Al₂InScO₆ in P3̄m1, Ge-for-Al substitution, 1 in every 6 substituted by PBEsol → a 3.270 Å, cell length c 11.73 Å, mean dopant–neighbour distance over the 5 closest atoms 1.944 Å, change in average atomic volume 2.144 %